{"compound": "Sr2SbBr", "space_group": "P4/mmm", "method": "DFT-PBEsol", "polycrystalline shear modulus in the Voigt-Reuss-Hill approximation [GPa]": 19.24, "VRH-averaged elastic modulus E [GPa]": 47.84, "elastic stiffness c11 [GPa]": 50.59, "elastic stiffness c12 [GPa]": 27.46, "elastic stiffness c13 [GPa]": 6.38, "elastic stiffness c33 [GPa]": 101.3}
{"compound": "ZrAs2O6F2", "space_group": "P-3m1", "system": "at 2 GPa", "method": "r²SCAN0", "calculated band gap [eV]": 6.96}
{"compound": "YLa2Ag", "space_group": "I-4m2", "method": "mBEEF", "cell volume per atom [Å³ per atom]": 29.7}
{"compound": "Cu5La", "space_group": "F-43m", "method": "PET-OMat-S (machine-learned potential)", "cell volume per atom [Å³ per atom]": 15.5}
{"compound": "Zn3Cd2S2Te3", "space_group": "R3m", "system": "under biaxial strain of +2.4% in the (0001) plane", "method": "DFT-HSE06", "wavenumber of the lowest-lying optical phonon at the Brillouin zone centre (negative if imaginary) [cm-1]": 27.17}
{"compound": "Sn3P4", "space_group": "P-43m", "method": "r²SCAN+D3(BJ)", "cell volume per atom [Å³ per atom]": 24.8}
{"compound": "Li2NaCsTe2", "space_group": "P4mm", "method": "TASK", "effective mass of electrons [m0]": 0.38}
{"compound": "MnY2Mg3", "space_group": "P4/mmm", "method": "DFT-r2SCAN", "remark": "doubtful: it relaxed to a cell whose proportions differ from the given one's by over 8%", "electronic density of states near the Fermi level (within about 0.4 eV) [states/eV per atom]": 0.739, "spin polarisation near the Fermi level [%]": -26.09, "highest spin moment of any atom [μ_B]": 4.424}
{"compound": "MoZr2TiN4", "space_group": "Cmmm", "method": "DFT-PBEsol", "ΔE_f [eV per atom]": -1.50}
{"compound": "CdZn4Se2Te3", "space_group": "R3m", "method": "SevenNet-l3i5 (machine-learned potential)", "wavenumber of the lowest-lying optical phonon at the Brillouin zone centre (negative if imaginary) [cm-1]": 25.60}
{"compound": "HgSbOSe", "space_group": "C2", "method": "WC", "harmonic average of the effective mass of holes over crystal directions [m0]": 0.621}
{"compound": "AuAgIr2Hf8", "space_group": "I4/mmm", "method": "DFT-r2SCAN", "electronic density of states near the Fermi level (within about 0.4 eV) [states/eV per atom]": 0.534, "maximum zone-centre vibrational frequency of the computational cell [cm-1]": 176.9, "ΔE_mix vs. P4/mmm Hf4IrAu and P4/mmm Hf4IrAg [meV atom⁻¹]": -1.971}
{"compound": "SnCdAsSb", "space_group": "Cm", "method": "DFT-r2SCAN", "cell volume per atom [Å³ per atom]": 31.7}
{"compound": "cubic barium chloride", "method": "DFT-PBEsol", "ΔE_f [eV per atom]": -2.64, "lab value": "BaCl2 (Pnma): formation enthalpy -860.8 kJ/mol (298 K)"}
{"compound": "GaInZn4Au2La2", "space_group": "C222", "method": "DFT-HSE06", "calculated band gap [eV]": 0.00}
{"compound": "SnAgPdBaGe", "space_group": "Imm2", "method": "DFT-PBEsol", "ΔE_f [eV per atom]": -0.53}
{"compound": "Cu2InBS4", "space_group": "I-4", "method": "DFT-HSE06", "remark": "doubtful: it includes the strain energy of another functional's geometry", "ΔE_f [eV per atom]": -0.51}
{"compound": "Zn2Ag2Eu", "space_group": "I4/mmm", "method": "DFT-r2SCAN", "remark": "without LO-TO splitting", "highest Γ-point phonon frequency [cm-1]": 193}
{"compound": "GaSc3N4", "space_group": "R-3m", "method": "MACE-MPA-0+D3(BJ) (machine-learned potential)", "ΔE_f [eV per atom]": -1.64}
{"compound": "Mg2CaS3", "space_group": "Immm", "method": "DFT-r2SCAN", "ΔE_f [eV per atom]": -1.92}
{"compound": "CaK2Br4", "space_group": "C2/m", "method": "SevenNet-l3i5+D3(BJ) (machine-learned potential)", "polycrystalline shear modulus in the Voigt-Reuss-Hill approximation [GPa]": 9.00, "VRH-averaged elastic modulus E [GPa]": 23.26, "Poisson's ratio from the Hill-averaged bulk and shear moduli": 0.293, "longitudinal wave velocity of the polycrystalline aggregate [km s⁻¹]": 3.100, "transverse wave speed c_T in a polycrystalline solid [km s⁻¹]": 1.678, "Debye temperature from elastic wave velocities [K]": 174.7}
{"compound": "RbLi2InBr4Cl2", "space_group": "P-1", "method": "r²SCAN+D3(BJ)-ATM", "orientationally averaged electronic relative permittivity ε_r,∞": 2.779, "zero-frequency electronic refractive index (directional average)": 1.667}
{"compound": "hcp Ru", "space_group": "P63/mmc", "system": "+2% uniaxial strain along [1-100]", "method": "DFT-HSE06", "calculated band gap [eV]": 0.00, "lab value": "unstrained Ru (hexagonal, P63/mmc): band gap 0 eV (a metal, no gap)"}
{"compound": "β-silver cadmium iodide", "space_group": "I-42m", "system": "under biaxial strain of -1.2% in the (100) plane", "method": "HISS", "remark": "without LO-TO splitting", "highest Γ-point phonon frequency [cm-1]": 146}
{"compound": "RuNb2", "space_group": "P-3m1", "method": "PBEsol+SOC", "electronic density of states near the Fermi level (within about 0.2 eV) [states/eV per atom]": 0.488}
{"compound": "Pb2SnS2Te", "space_group": "P3m1", "method": "DFT-PBEsol", "polycrystalline shear modulus in the Voigt-Reuss-Hill approximation [GPa]": 30.73, "VRH-averaged elastic modulus E [GPa]": 77.64, "elastic stiffness c11 [GPa]": 93.76, "elastic stiffness c12 [GPa]": 29.76, "elastic stiffness c13 [GPa]": 42.10, "elastic stiffness c33 [GPa]": 76.96}
{"compound": "Nb2SrBaO6", "space_group": "Fm-3m", "system": "P = 2.5 GPa", "method": "DFT-r2SCAN", "wavenumber of the lowest-lying optical phonon at the Brillouin zone centre (negative if imaginary) [cm-1]": 84.03}
{"compound": "Ta2Mo3W", "space_group": "Cmmm", "method": "r²SCAN+SOC", "cell volume per atom [Å³ per atom]": 16.3}
{"compound": "HgCd4SeTe4", "space_group": "I-4", "method": "PET-MAD-S 1.6 (machine-learned potential)", "polycrystalline shear modulus in the Voigt-Reuss-Hill approximation [GPa]": 12.96, "VRH-averaged elastic modulus E [GPa]": 35.05, "elastic stiffness c11 [GPa]": 54.17, "elastic stiffness c12 [GPa]": 30.44, "elastic stiffness c13 [GPa]": 34.86, "elastic stiffness c33 [GPa]": 48.57}
{"compound": "Ca4P2HI", "space_group": "R-3m", "method": "DFT-HSE06", "calculated minimum direct band gap [eV]": 2.606}
{"compound": "AlAu2Sr", "space_group": "R-3m", "system": "cell parameters taken from SrPt2Al", "method": "MS-PBEl", "electronic density of states near the Fermi level (within about 0.2 eV) [states/eV per atom]": 0.477, "average Fermi velocity [10⁵ m/s]": 7.340}
{"compound": "GaSbTe3", "space_group": "P2_1/m", "method": "MACE-MPA-0 (machine-learned potential)", "ΔE_f [eV per atom]": -0.18}